Within r²SCAN, Ga₃Au₄La₂Sb (P-4m2) is found to have a mean Bader charge (La) of 1.66 e, a mean Bader charge (Au) of -1.06 e, a mean Bader charge (Ga) of 0.30 e and a mean Bader charge (Sb) of 0.01 e.